Computed values

Calculations on Sc3CuPt [P2/c] (2:2 superlattice) with HSE06 yield a computed band gap of 0.00 eV.
Calculations on AgLaPt2Al2 [P-3m1] with r2SCAN+SOC yield an average DOS within approximately ±0.4 eV of the Fermi level of 0.433 states/eV per atom.